amorphous Al2O3 between TiN(001) electrodes with 5.2 more O per nm², Al atom (bonded to 4 O at 1.75 to 1.92 Å; 2.8 Å from the defect's centre; 3.3 Å into the amorphous Al2O3 from the electrode's outer plane) at an O vacancy (1.9 Å into the amorphous Al2O3 from the electrode's outer plane) in a stack by LAK ΔSCF on r2SCAN geometries (remark: atoms' shifts narrowly missed their lab check; one small model of the interface; the stack has a lower, rebuilt form; the frozen core made Al's shifts 12% off in test molecules) => ΔBE (Al 2p, same atom, with defect minus without) 0.66 eV
OH-terminated amorphous HfO2 (6.7 OH nm⁻²), reaction O-H* + Hf(NMe2)4 → O-Hf(NMe2)3* + HNMe2 (Hf(NMe2)4 = tetrakis(dimethylamido)hafnium) at a full inhibitor layer of iodoethane (bound by EtI → C2H5* + I*; 1.7 per nm²), less one molecule per cell,, 10 Pa gas pressure, 1.19 nm² cell by transition-state theory on r2SCAN+rVV10 (remark: not checked against measurements; one patch of a glass that a learned potential made; other bonds change too; with estimated vibrations) => Arrhenius activation energy of the reaction from the adsorbed state at 250 °C 0.47 eV, log10(ν / s⁻¹) of the reaction out of the adsorbed state at 250 °C 13.1, common logarithm of the forward reaction rate coefficient (per second, from the adsorbed state) at 250 °C 8.6, log10 of the reverse rate constant in s⁻¹ at 250 °C 5.0, Arrhenius-form activation energy for release of the gaseous product from the surface at 250 °C 0.67 eV, log10 of the product desorption prefactor in s⁻¹ (250 °C) 19.2
bare Cu(111), reaction Ru(tmm)(CO)3 → Ru(CO)3* + tmm* (Ru(tmm)(CO)3 = tricarbonyl(trimethylenemethane)ruthenium) at a full inhibitor layer of aniline (bound by aniline → C6H6N* + ½ H2; 5.4 per nm²), 1.48 nm² cell by optB88-vdW//r2SCAN+rVV10 (remark: not checked against measurements; a structure isn't fully relaxed; a surface atom is drawn up, over an unknown barrier; from a constrained structure, not a true saddle; its electronic state is in doubt) => ΔE‡ relative to the separated reactants 2.87 eV, E_TS − E_IS, with the adsorbed state as initial state (IS) 3.33 eV, shift of the transition-state energy by the inhibitor, inhibited less uninhibited surface, each at its best site 2.97 eV
cyclo[C(CH2CH3)CH2CH2CHCHCH]* + * → cyclo[C(CH2CH3)CH2CHCHCHCH]* + H* over Ru(10-11) by optB88-vdW//rev-vdW-DF2 (remark: not checked against measurements) => reaction energy E_rxn, non-interacting separate adsorbates -0.61 eV
the reaction N2H4* → 2 NH2* on Mo(110) precovered with 1.7 (Cp) per nm², 1.75 nm² cell by optB88-vdW//rev-vdW-DF2 (remark: the same calculation in rev-vdW-DF2 missed its lab check on clean surfaces' barriers; the clean surface's cell may differ in width) => E_TS(covered) − E_TS(clean), both relative to the gas phase 0.25 eV
dipalladium silicide (space group P-62m), V_Pd–H complex, energetically most favorable Pd site, H adjacent to 2 Pd by DFT-r2SCAN (remark: not checked against measurements) => binding energy E_b between the vacancy and the H interstitial (zero-point vibrations omitted, positive if binding is favourable) 0.37 eV, E_b of interstitial H to the vacancy (with ZPE, E_b > 0 for attraction) 0.35 eV
near-interfacial O_i defect in an a-Al2O3/a-InGa3Zn2O8 stack, 0.9 Å into the amorphous InGa3Zn2O8 from interface 2, bonded to 1 Al + 1 In + 1 O at charge +2, bonded to 1 Ga + 1 In + 1 Zn at charge -2, Fermi level at the VBM of amorphous InGa3Zn2O8, against O2 molecules by DFT-r2SCAN (remark: one site in one model; includes a wider rearrangement of the stack; the defect moves or rebonds away from this site; not converged with the cell's size; its depth differs with its charge; not checked against measurements) => formation energy of the -1 charge state 1.58 eV, formation energy of the -2 charge state 2.03 eV
diamond cubic elemental silicon (space group Fd-3m), single vacancy (VSi), ground-state configuration in each charge state by DD-r2SCAN => E(2+/+) - E_VBM 0.04 eV, pressure coefficient of the energy separation from the VBM up to the (+2/+1) level -25 meV/GPa, pressure derivative of the (+2/+1) level depth below the conduction-band minimum 8 meV/GPa
CpH/Rh(111) by RPBE//rev-vdW-DF2 (remark: the same calculation in rev-vdW-DF2 missed its lab check) => E_ad (negative = bound) -0.80 eV, energy of formation from CH4(g) and H2(g) 5.70 eV
oxygen vacancy (V_O) in the vicinity of the SiO2/Si(111) interface, site in the amorphous SiO2 film, 5.6 Å off interface 2, CN = 2 (Si) by HISS (remark: one site in one model; the same calculation in HSE06 missed its lab check) => effective U for charge state +1 -2.11 eV
aqueous cleavage of the Si-F bond of Si(OSiH3)2(OH)-F (a cluster model of fluorinated SiO2) by water, associative mechanism, in pure water, 3 extra water molecules treated explicitly by LC-ωPBE-D3(BJ)/SMD//B3LYP-D4 (remark: this method missed its lab check) => ΔG‡ at 25 °C (maximum rise in G from the reactants or any prior minimum) 62.4 kJ/mol, log10 of the pseudo-first-order Eyring rate constant per bond in s⁻¹ at 25 °C in pure water 1.9
TiN(001)/m-HfO2(010)/TiN(001) stack, Hf atom (bonded to 1 H at 1.95 Å, 5 O at 2.01 to 2.50 Å and 1 N at 2.52 Å; bonded to the added H; 2.6 Å into the monoclinic HfO2(010) from the electrode's outer plane) at H on O's site (1.8 Å into the monoclinic HfO2(010) from the electrode's outer plane) in a stack by LAK ΔSCF on r2SCAN geometries (remark: atoms' shifts narrowly missed their lab check; one small model of the interface; the stack has a lower, rebuilt form; a final state screened by an electron from the metal, up to 1 eV under the poorly screened one; the oxide's binding energies are probably too high) => shift in Hf 4f core-electron binding energy (CEBE) on going from HfF4 gas (vacuum-level zero) to the solid (Fermi-level zero) -7.97 eV
3C-carborundum (space group F-43m), vacant silicon site (VSi), 3C polytype, charge +1, spin 1/2, about C2v symmetry, nucleus: C with 4 Si at 1.89 to 1.90 Å, 2.94 Å from the atom with the most spin, mean of 4 alike by DFT-HSE06 (remark: a lower, rearranged state exists; the state is in doubt; may be spin-contaminated) => isotropic ¹³C hyperfine coupling constant 15.3 MHz, anisotropic ¹³C HFC A_aniso (A∥ = A_iso + 2A_aniso) 3.89 MHz, spin density integrated over the atom's Voronoi cell 0.036 electrons, site-projected net spin of s character (PAW sphere) 0.003 electrons, p-projected spin magnetization within the atom's PAW sphere 0.020 electrons
the aqueous cleavage of the Sn-O bond of Sn(CH3)(OH)2-OSn(OH)2CH3 (a cluster model of a tin-oxo resist) by two HF, 3 further explicit waters, etchant at 1 mol/L, its parts already together, an alternative to the lowest path found, a path on which the metal first binds the new group by LC-ωPBE-D3(BJ)/SMD//B3LYP-D4 (remark: this method missed its lab check; rough, as a constrained structure stands in for a saddle; the metal has fewer neighbors than in many solids, so may react far more easily than its film; the metal may hold too few waters; ωB97M-V's barriers on metals are below measured ones; forms with a further bridge, which can be much lower, were left out) => ΔG‡ at 25 °C (maximum rise in G from the reactants or any prior minimum) 42.9 kJ/mol
α-quartz SiO2 (space group P3221), Hf on Si's site next to interstitial O, charge -2, C1 symmetry by HSE06 at r2SCAN's lattice => O-Si bond distance at the defect site 1.683 Å
baddeleyite (zirconium(IV) oxide), aluminum–hydrogen defect pair (Al_Zr–H_i), ground-state configuration in each charge state by DD-r2SCAN (remark: not checked against measurements) => relaxation volume in charge state 0 -1.1 Å^3, strain derivative of the formation energy in charge state 0 under tensile biaxial strain in the (001) plane 171 meV/%, formation energy change per unit tensile strain under [100] uniaxial stress, defect charge 0 -2 meV/%